{"compound": "CaCdPd5Zn5", "space_group": "P3m1", "method": "r²SCAN", "density of states within about 0.4 eV of the Fermi energy [states/eV per atom]": 0.407}
{"compound": "HfSnS4", "system": "two-dimensional crystal", "method": "LDA", "IP [eV]": 6.7}
{"compound": "ordered Sn0.5Si0.5C", "space_group": "P-4m2", "system": "+2.4% biaxial strain in the (001) plane", "method": "PBE", "strain energy Es [meV per atom]": 13.40, "average of the two in-plane principal stresses (tension taken as positive) [GPa]": 6.641}
{"compound": "Cs2FBr", "space_group": "P4/mmm", "method": "PET-MAD-S 1.6 (machine-learned potential)", "elastic constant C11 [GPa]": 45.17, "elastic constant C12 [GPa]": 0.55, "elastic constant C13 [GPa]": 7.67, "elastic constant C33 [GPa]": 56.59, "elastic constant C44 [GPa]": -26.20}
{"compound": "Cr2Ni3Zn", "space_group": "P4/mmm", "method": "MACE-MPA-0 (machine-learned potential)", "average volume per atom [Å3/atom]": 11}
{"compound": "Y2O2Se", "space_group": "P-3m1", "method": "PBE", "electron band mass [m_0]": 0.64}
{"compound": "Hf3SiSe8", "space_group": "C2/m", "method": "PBE", "remark": "doubtful: it includes the strain energy of another functional's geometry", "E_f [eV atom⁻¹]": -0.9}
{"compound": "LaLuO3", "space_group": "P3m1", "system": "-1.6% biaxial strain in the (0001) plane", "method": "SevenNet-0 (machine-learned potential)", "average volume per atom [Å3/atom]": 15}
{"compound": "Zn2SnGeO6", "space_group": "R3", "method": "r²SCAN", "hole conductivity effective mass (directional harmonic mean) [m_0]": 2.481}
{"compound": "AlB3As4", "space_group": "Imm2", "method": "rev-vdW-DF2", "remark": "doubtful", "density of states within about 0.2 eV of the Fermi energy [states/eV per atom]": 0.057}
{"compound": "Heusler Ni2MnGe", "space_group": "Fm-3m", "system": "at 3 GPa", "method": "rev-vdW-DF2", "calculated band-gap energy [eV]": 0.0}
{"compound": "zinc-blende InP", "system": "+2.4% biaxial strain in the (110) plane, other dimensions held", "observed": "unstrained InP (sphalerite, F-43m): band gap = 1.35 eV (at Γ)", "method": "GW (G0W0@PBE)", "calculated smallest direct gap [eV]": 0.540}
{"compound": "SrHfO3", "space_group": "Cmcm", "system": "+1% uniaxial strain along [100]", "method": "PBE", "average volume per atom [Å3/atom]": 14}
{"compound": "B2 ZrCu", "system": "-0.75% biaxial strain in the (001) plane", "method": "PBE", "remark": "doubtful", "average of the two in-plane principal stresses (tension taken as positive) [GPa]": -0.310}
{"compound": "BiSb5Te6", "space_group": "P3m1", "system": "-0.5% uniaxial strain along [11-20]", "method": "PBE+D3(BJ)", "⟨ε⊥⟩ [%]": 0.151}
{"compound": "6H-ZnSe", "system": "started as P63mc", "observed": "ZnSe (F-43m): bulk modulus = 64.57 GPa", "method": "PBEsol", "bulk modulus B0 [GPa]": 65}